rev-vdW-DF2 run on low-cristobalite SiO₂(101) (single-silanol coverage: 4.9 nm⁻²), band of the O-H stretch of hydrogen-bonded OH bonded to Si (one mode per cell) at the reacting site after the step O-SiMe3* + ZrCl4 → O-ZrCl3* + SiMe3Cl (earlier: SiMe3(NMe2) binds at O-H and loses NMe2 as HNMe2), lateral cell size 1.6 nm² (remark: not checked against measurements; the product may have lower forms) finished: infrared intensity (per cell, field normal to the surface) = 120 km/mol